{"formula": "reaction WOCl2(g) + e⁻ → WOCl⁻(g) + Cl(g)", "xc": "r2SCAN-D4//ωB97X-D3(BJ)", "remark": "not checked against measurements; a ground state's spin is unsure", "thermochemical threshold energy at 0 K [eV]": 3.23}
{"formula": "fluorine-on-oxygen substitutional defect in InGaZnO4 (amorphous, 270 K/ps cooling)", "case": "O site coordinated by one Ga (1.87 Å), two Zn (2.03, 2.05 Å) and one In (2.26 Å) in the pristine host", "xc": "DD-PBE0", "remark": "a learned potential made the glass; not checked against measurements; one site in one model; includes a lasting rearrangement of the glass", "reaction energy of filling the O vacancy (negative if favourable) (from ½F2, charge 0 when empty and +1 when filled, Fermi level at the conduction band minimum) [eV]": -4.06, "reaction energy of filling the O vacancy (negative if favourable) (from ½F2, charge +2 when empty and +1 when filled, Fermi level at the conduction band minimum) [eV]": -4.40}
{"formula": "gaseous MoCl4(PMe3)⁺", "case": "doublet, cation of: tetrachloro(trimethylphosphine)molybdenum", "xc": "ωB97X-D3(BJ)", "zero-point energy [eV]": 3.325}
{"formula": "gas-phase silyl group transfer between HfI4 and SiH4 producing Hf(SiH3)I3 and HI", "xc": "PW6B95-D3(BJ)//ωB97X-D3(BJ)", "remark": "not checked against measurements; the saddle lies below the separated products", "activation enthalpy at 298 K (from separated reactants, singlet path) [kJ/mol]": 187.7}
{"formula": "the reaction Ni(CH2CHCH2)(Cp)* → Ni(CH2CHCH)(Cp)* + H* on Ni/Si-terminated NiSi(111)", "xc": "optB88-vdW//rev-vdW-DF2", "remark": "the same calculation in rev-vdW-DF2 missed its lab check", "activation barrier from the adsorbed reactant [eV]": 1.41, "energy of the transition state relative to the gas-phase reactant [eV]": -0.63}
{"formula": "Si3H8 adsorbed on Ru/Si-terminated CsCl-type RuSi(110)", "xc": "rev-vdW-DF2", "remark": "an adsorbate has partly split", "zero-point energy change on adsorption [eV]": 0.04, "net Bader charge on the adsorbate [e]": 0.55, "work function change on adsorption (one adsorbate per 0.97 nm²) [eV]": -0.09, "highest harmonic wavenumber of the adsorbate [cm-1]": 2117}
{"formula": "sphalerite-structure ZnO:Mg (58.3 at.% of cations)", "case": "fully relaxed, single Mg28Zn20O48 SQS", "xc": "LDA", "remark": "not checked against measurements", "lattice constant a [Å]": 4.504}
{"formula": "otherwise unpassivated Si(001)-(2×1)", "case": "reaction BH2* → BH* + H* (decomposition of an adsorbed fragment; the group's H moves to a surface Si atom that is three or more bonds from its site, and its B atom bonds to a surface Si atom that is two bonds from its site) at neighbouring atoms of two dimers in one row (Si-BH2 and Si-H), 2.36 nm² simulation cell", "xc": "HSE06-D3(BJ)//r2SCAN+rVV10", "remark": "r2SCAN+rVV10 missed its lab check on barriers; a state with two lone dangling bonds may have a lower, spin-polarized form; the reference surface isn't in its lowest form; the surface rearranged as it relaxed", "activation barrier [eV]": 1.45, "reverse barrier [eV]": 2.11}
{"formula": "reaction Ni(EtCp)2* → Ni(cyclo[C(CHCH3)CHCHCHCH])(EtCp)* + H* on Ni(111)", "xc": "harmonic transition-state theory on rev-vdW-DF2", "remark": "this method missed its lab check on barriers", "log10 of the forward rate constant in s⁻¹ (200 °C)": 9.6, "log10 of the forward rate constant in s⁻¹ (300 °C)": 10.2, "log10 of the forward rate constant in s⁻¹ (400 °C)": 10.7, "log10 of the backward rate constant in s⁻¹ (300 °C, per site at unit coverages)": -5.6, "log10 of the reaction probability per collision from the gas (300 °C)": 0.0}
{"formula": "2D MoS2 (one monolayer thick) after swapping 8.6 S atoms per square nanometre for Cl", "case": "reaction S(surface) + HCl(g) + 1/2 H2(g) → Cl(surface) + H2S(g), in-plane supercell area: 1.40 nm2", "xc": "rev-vdW-DF2//r2SCAN+rVV10", "remark": "not checked against measurements; a rebuilt layer, which a real surface needn't reach", "mean reaction energy (from zero up to this coverage) [eV]": 1.30, "mean reaction energy (from 5.7 per nm² up to this coverage) [eV]": 0.68}
{"formula": "amorphous SiO2 with 2.1 OSiMe3 and 2.1 OH per nm²", "case": "recoil ejection of H from the surface, single trajectory, topmost H bonded to 1 surface C atom and given 4.964 eV of kinetic energy along the outward normal, 1.45 nm² supercell, T = 0 K", "xc": "r2SCAN molecular dynamics", "remark": "a learned potential made the glass", "kinetic energy of the H along the normal (at 1.86 fs) [eV]": 3.26, "kinetic energy of the H along the normal (at 4.44 fs) [eV]": 1.19, "kinetic energy of the H along the normal (at 8.74 fs) [eV]": 0.34, "kinetic energy of the H along the normal (at 20 fs) [eV]": 0.04, "kinetic energy of the H along the normal (at 42.08 fs) [eV]": 0.03}
{"formula": "NHNH* → NHN* + H* on Ru(10-11)", "xc": "harmonic transition-state theory on optB88-vdW//rev-vdW-DF2", "remark": "the same calculation in rev-vdW-DF2 missed its lab check on barriers", "log10 of the forward rate constant in s⁻¹ (200 °C)": 4.0, "log10 of the forward rate constant in s⁻¹ (300 °C)": 5.6, "log10 of the forward rate constant in s⁻¹ (400 °C)": 6.8, "log10 of the backward rate constant in s⁻¹ (300 °C, per site at unit coverages)": 3.6, "log10 of the reaction probability per collision from the gas (300 °C)": 0.0}
{"formula": "rock salt GaN with Zn on 16.7% of the cation sites and Ti on 16.7% of the cation sites", "case": "stress-free, one quasi-random Ga32Zn8Ti8N48 cell", "xc": "HSE06 on r2SCAN+rVV10 geometries", "remark": "this method missed its lab check", "theoretical band gap (counting any defect levels) [eV]": 2.21}
{"formula": "Si2Cl6 adsorbate on a clean bixbyite Y2O3(111) slab", "case": "adsorbed without dissociation, 0.52/nm²", "xc": "r2SCAN+rVV10", "remark": "at best metastable, as a reacted form is lower in r2SCAN+rVV10", "deformation energy of the surface [eV]": 1.59, "deformation energy of the adsorbate [eV]": 3.61, "interaction energy of the deformed adsorbate and surface [eV]": -7.65, "nonlocal dispersion term of the adsorption energy [eV]": -0.61}
{"formula": "SrPb3", "sg": "Pm-3m", "case": "crystal structure from r2SCAN", "xc": "LAK + Boltzmann transport with a constant mean free path", "remark": "the same calculation in r2SCAN missed its lab check; the lattice has imaginary phonons at 295 K in one or more functionals", "ordinary weak-field Hall coefficient at 295 K (negative if electron-like) [×10⁻¹⁰ m³/C]": -31.4}
{"formula": "the aqueous cleavage of the Si-O bond of Si(NHSiH3)2(OH)-OSiH3 (a cluster model of silicon oxynitride) by F⁻", "case": "3 further explicit waters, etchant at 1 mol/L, associative path", "xc": "PBE0-D3(BJ)/SMD//B3LYP-D4", "remark": "this method missed its lab check; the change with temperature is unreliable", "log10 of the Eyring rate per bond in s⁻¹ (80 °C, 1 mol/L of etchant)": 0.6}
{"formula": "SiGe (F-43m) with In on 1.56% of the Ge sites (3.7×10²⁰ cm⁻³)", "case": "ordered alloy, periodic array of neutral dopants, at the undoped r2SCAN lattice, no spin-orbit coupling", "xc": "TASK on r2SCAN geometries", "remark": "the same calculation in HSE06 missed its lab check", "theoretical change in the band gap (undoped host with as many holes in jellium) [eV]": 0.009, "optical effective mass (undoped host with as many holes in jellium) [m_e]": 0.273, "unscreened plasma energy (undoped host with as many holes in jellium) [eV]": 1.36}
{"formula": "decomposition of chemisorbed or physisorbed CH2OH to surface-bound CHOH and H on Al/Sc-terminated Al3Sc(111)", "xc": "RPBE//rev-vdW-DF2", "activation barrier from the adsorbed reactant [eV]": 1.28}
{"formula": "Al3Ti", "sg": "I4/mmm", "case": "interstitial Ti (Ti_i), TiAl3 prototype, Pearson symbol tI8", "xc": "r2SCAN", "remark": "this method missed its lab check on diffusion in compounds; its lowest form is Ti on Al's site plus Al interstitial; uses lower magnetic states in which it wasn't relaxed", "migration barrier counted from the lowest metastable state on its path (along c) [eV]": 2.01, "saddle-point energy relative to the unreconstructed defect (along c) [eV]": 0.80}
{"formula": "CF on clean Co(0001)", "case": "adsorbed without dissociation, 1.19/nm²", "xc": "r2SCAN+rVV10", "deformation energy of the surface [eV]": 0.14, "deformation energy of the adsorbate [eV]": 0.04, "interaction energy of the deformed adsorbate and surface [eV]": -4.91, "nonlocal dispersion term of the adsorption energy [eV]": -0.17, "zero-point energy change on adsorption [eV]": 0.08, "highest harmonic wavenumber of the adsorbate [cm-1]": 1192}
{"formula": "Ge(100)-(2×1) with every dimer capped by one OH and one H, the OH groups aligned on one side of the row", "case": "surface O atom (bonded to H and Ge, and to Hf of the adsorbate; 0.1 Å above the adsorbate-free surface's top heavy atom) beside the adsorbed product of the step O-H* + HfCl4 → O-HfCl3* + HCl, surface coverage 0.78 nm⁻²", "xc": "r2SCAN+rVV10", "remark": "the product may have lower forms", "bond length O-H [Å]": 0.97, "bond length O-Ge [Å]": 1.91, "bond length O-Hf (to the adsorbate) [Å]": 2.22}
{"formula": "gas-phase dissociative electron attachment e⁻ + HfCl3(SMe) → HfCl2(SMe) + Cl⁻", "xc": "PBE0-D3(BJ)//ωB97X-D3(BJ)", "remark": "not checked against measurements", "thermochemical threshold energy at 0 K [eV]": 1.74}
{"formula": "ferroelectric Pca21-phase HfO2 with uncompensated V_O (3.12% of O sites)", "case": "(111) film at -2% biaxial strain, Hf32O62 cell, uniform polarization reversal with the polar and spacer layers swapping roles", "xc": "r2SCAN+rVV10", "remark": "this method missed its lab check; real films switch at far lower fields", "intrinsic coercive field from the path's steepest slope (forward) [MV/cm]": 15.9, "intrinsic coercive field from the path's steepest slope (backward) [MV/cm]": 11.9}
{"formula": "extra O atom at an interstitial site near the amorphous HfO2/amorphous SiO2 interface", "case": "1.8 Å into the amorphous HfO2 from interface 2, bonded to 4 Hf at charge +2, bonded to 2 Hf + 1 Si at charge -2", "xc": "HSE06", "remark": "one site in one model; a metastable level; includes a wider rearrangement of the stack; the defect moves or rebonds away from this site; not converged with the cell's size; this method missed its lab check; includes rebonding", "vertical level above valence band of amorphous HfO2 (charge +1 to 0) [eV]": 3.05, "relaxation energy after the vertical transition (charge +1 to 0) [eV]": 2.09, "mass-weighted displacement ΔQ between the charge states (+1/0) [amu^½ Å]": 9.1}